Computed values

tetragonal CoGe2V5 (P-4m2, tetragonal) | MACE-MPA-0 (machine-learned potential) | elastic constant C44: 77.53 GPa | Poisson's ratio (Hill average): 0.303 | longitudinal speed of sound in a polycrystal: 6.197 km/s | transverse speed of sound in a polycrystal: 3.294 km/s | elastic Debye temperature: 468.1 K
tetragonal Ag3HfZr2 (I4/mmm, tetragonal) | PET-OMAD-S (machine-learned potential) | elastic constant C44: 63.61 GPa | Poisson's ratio (Hill average): 0.363 | longitudinal speed of sound in a polycrystal: 3.897 km/s | transverse speed of sound in a polycrystal: 1.807 km/s | elastic Debye temperature: 227.6 K
tetragonal Al2In5Sb7 (I-4m2, tetragonal) | PET-OMat-S (machine-learned potential) | elastic constant C44: 26.70 GPa | Poisson's ratio (Hill average): 0.292 | Vickers hardness (empirical estimate): 2.962 GPa | longitudinal speed of sound in a polycrystal: 3.628 km/s | transverse speed of sound in a polycrystal: 1.966 km/s | elastic Debye temperature: 200.4 K
WRu2Zn (Fm-3m) | PBEsol | elastic constant C44: 138.7 GPa | Poisson's ratio (Hill average): 0.315 | longitudinal speed of sound in a polycrystal: 5.739 km/s | transverse speed of sound in a polycrystal: 2.985 km/s | elastic Debye temperature: 414.0 K